| crystal | space group | functional | theoretical band gap [eV] |
|---|---|---|---|
| trigonal SrMg2I6 | P-31m, #162 | DFT-HSE06 | 4.26 |
| cubic VAlSi30C32 | P-43m, #215 | DD-r2SCANH | 2.38 |
| orthorhombic Sr2BeMnO5 | Imma, #74 | DFT-r2SCAN | 0.62 |
| trigonal RbNaLiCuTe2 | P3m1, #156 | HSE06+D3 | 2.21 |
| triclinic Sr12PdSn5O24 | P-1, #2 | r2SCANh | 3.28 |
| tetragonal NaCu2SbSe4 | I-42m, #121 | r2SCAN+rVV10 | 0.24 |
| orthorhombic SrReO4 | Cmcm, #63 | DFT-HSE06 | 0.00 |
| triclinic AgPdF6 | P-1, #2 | DFT-HSE06 | 2.33 |
| orthorhombic Mg4InPTe4 | Cmc2_1, #36 | DFT-HSE06 | 2.75 |
| trigonal Se3O4 | P3_121, #152 | DD-r2SCANH with spin-orbit coupling | 2.92 |
| Rb2Ca8Si3As2 | R-3m | DFT-r2SCAN | 0.96 |
| hexagonal Mg4ZrS5 | P6_3/mmc, #194 | DD-RSH-CAM with spin-orbit coupling | 0.85 |